Computed values

r2SCAN+rVV10 gives a surface Ti atom (bonded to 8 Si, and to C of the adsorbate; level with the adsorbate-free surface's top heavy atom) beside reacted SiMe3F (split into C3H9Si (on Si and Ti) and F (on Ti)) on clean C54-TiSi2(001) (at a coverage of 0.64/nm²) (remark: the thin slab distorts; the surface is metastable, as it has a lower form; other products may be lower) a shortest bond length Ti-Si of 2.56 Å, a longest bond length Ti-Si of 2.97 Å and a bond length Ti-C (to the adsorbate) of 2.70 Å.